transition-state theory on r²SCAN+rVV10 predicts that the reaction O-AlMe2* + tBuOH → O-AlMe(OtBu)* + CH4 (co-reactant's ligand exchange; following O-H* + AlMe3 → O-AlMe2* + CH4; the grafted Al is bonded to one O and one OH of the surface) on (101) surface of α-cristobalite SiO2 with 4.9 Q³ silanols per nm² (1.63 nm² surface cell) (remark: this method missed its lab check on barriers) has a log10 k for the surface reaction of the adsorbed reactant (k in s⁻¹, 100 °C) of 3.4, a log10 k for the surface reaction of the adsorbed reactant (k in s⁻¹, 200 °C) of 5.4, a log10 k for the surface reaction of the adsorbed reactant (k in s⁻¹, 300 °C) of 6.6 and a log10 k for the surface reaction of the adsorbed reactant (k in s⁻¹, 400 °C) of 7.5.